Calculated properties

Formula	System	Method	Remark	Result
a-InGaZnO<sub>4</sub> (6.9 OH/nm²)	band of the O-H stretch of weakly hydrogen-bonded OH bonded to In and Zn (one mode per cell) at the reacting site after the step O-H* + O-SiH2(NEt2)* → (O)2SiH2* + HNEt2 (earlier: SiH2(NEt2)2 binds at O-H and loses NEt2 as HNEt2), 1.2 nm² cell	r2SCAN+rVV10	one small patch, and a learned potential made the glass; the product may have lower forms	average length of the bonds undergoing the stretching vibration 0.967 angstrom; Cartesian harmonic force constant k coupling the two atoms along their bond 47.9 eV/Å²; H···O hydrogen-bond length 2.27 angstrom
β-Si<sub>3</sub>N<sub>4</sub>(0001) with OH and NH coverages of 6.0 and 6.0 nm⁻²	band of the antisymmetric Hf-N stretch of N bonded to two C and Hf (mixed with the rock of CH3 bonded to N; symmetric N-C stretch of CH3 bonded to N; 2 modes per cell) at the reacting site after the step O-H* + Hf(NMe2)4 → O-Hf(NMe2)3* + HNMe2, 1.5 nm² cell	rev-vdW-DF2	the product may have lower forms	average length of the bonds undergoing the stretching vibration 2.022 angstrom
H/Si<sub>0.5</sub>Ge<sub>0.5</sub>(100)-(2×1) with two H per dimer (one on each atom)	band of the C-H stretch of CH2 bonded to C and N (mixed with the symmetric C-H stretch of CH3 bonded to N; the lower in wavenumber of 2 such; 3 modes per cell) at the reacting site after the step Si-H* + Hf(NEtMe)4 → Si-Hf(NEtMe)3* + HNEtMe, 1.2 nm² cell	rev-vdW-DF2	one random arrangement of the alloy; the product may have lower forms	average length of the bonds undergoing the stretching vibration 1.111 angstrom
Si(100)-(2×1), with one H on each dimer atom	band of the C-C stretch of CH2 bonded to C and Si (mixed with the rock of CH3 bonded to C; wag of CH2 bonded to C and Si; the higher in wavenumber of 2 such; one mode per cell) at the reacting site after the step Si-H* + Si(nPr)Cl3 → Si-Si(nPr)Cl2* + HCl, 1.2 nm² cell	rev-vdW-DF2	the product may have lower forms	average length of the bonds undergoing the stretching vibration 1.536 angstrom
α-cristobalite SiO2(101) with 4.9 single silanols per nm²	band of the Si-O stretch of O bonded to Ge and Si (mixed with the Ge-O stretch of O bonded to Ge and Si; one mode per cell) at the reacting site after the step Ge-O-H* + Hf(NMe2)4 → Ge-O-Hf(NMe2)3* + HNMe2 (earlier: GeCl4 binds at O-H and loses Cl as HCl, then H2O replaces the grafted group's Cl with OH, releasing HCl (three times)), 1.6 nm² cell	PBEsol	the product may have lower forms	average length of the bonds undergoing the stretching vibration 1.609 angstrom
(2×2)-O/Ir(111), 0.25 ML in fcc hollow sites	band of the antisymmetric Ru-C stretch of CH bonded to two C and Ru (4 modes per cell) at the reacting site after the step RuCp2 → C10H9Ru* + H* (RuCp2 dissociates at a C-H bond of a ring), 1.0 nm² cell	rev-vdW-DF2	the product may have lower forms	average length of the bonds undergoing the stretching vibration 2.200 angstrom
hydroxylated monoclinic HfO2(-111), with 2.3 terminal OH and 2.3 bridging OH per nm²	band of the antisymmetric Hf-O stretch of O bonded to three Hf and Mo (mixed with the Hf-O stretch of O bonded to Hf and Mo; Mo-O stretch of O bonded to three Hf and Mo; one mode per cell) at the reacting site before the step O-MoO2Cl* + H2O → O-MoO2(OH)* + HCl (earlier: MoO2Cl2 binds at O-H and loses Cl as HCl), 1.3 nm² cell	rev-vdW-DF2	-	average length of the bonds undergoing the stretching vibration 2.170 angstrom
hydroxylated wurtzite ZnO(0001) slab carrying 5.6 bridging OH groups per square nanometer	band of the Hf-Cl stretch of Cl bonded to Hf (one mode per cell) at the reacting site after the step O-H* + HfCl4 → O-HfCl3* + HCl, 1.1 nm² cell	rev-vdW-DF2	the slab has an unscreened polarization field; the product may have lower forms	average length of the bonds undergoing the stretching vibration 2.362 angstrom
bare Ru(0001)	band of the symmetric Ru-C stretch of CH2 bonded to C and two Ru (one mode per cell) at the reacting site after the step Et* → CH2=CH2* + H* (earlier: Et is adsorbed alone), 1.0 nm² cell	r2SCAN+rVV10	the product may have lower forms	average length of the bonds undergoing the stretching vibration 2.209 angstrom; Cartesian harmonic force constant k coupling the two atoms along their bond 4.0 eV/Å²; fraction of the band's vibrational character from the assigned motion 72 %
zinc-blende ZnS(110) with 1 ML of H<sub>2</sub>S (one per surface Zn), one-third dissociated into SH and H	band of the Mo-Cl stretch of Cl bonded to Mo (mixed with the skeletal bend at Mo bonded to Cl, two O and S; one mode per cell) at the reacting site after the step S-H* + MoO2Cl2 → S-MoO2Cl* + HCl, 1.2 nm² cell	rev-vdW-DF2	the product may have lower forms	average length of the bonds undergoing the stretching vibration 2.275 angstrom
OH/H-terminated AlN(10-10) (one OH on each surface Al, one H on each surface N)	band of the O-H stretch of OH bonded to Al (one mode per cell) at the reacting site after the step O-H* + HfCl4 → O-HfCl3* + HCl, 0.9 nm² cell	HSE06-D3(BJ)	the product may have lower forms	average length of the bonds undergoing the stretching vibration 0.957 angstrom
pristine Mo(110)	band of the C-C stretch of CH bonded to two C and Mo (mixed with the bend of CH bonded to two C and two Mo; C-C stretch of CH bonded to two C and two Mo; the 2nd highest in wavenumber of 3 such; one mode per cell) at the reacting site after the step C5H5* → C5H4* + H* (earlier: Cp is adsorbed alone), 1.1 nm² cell	rev-vdW-DF2	the product may have lower forms	average length of the bonds undergoing the stretching vibration 1.439 angstrom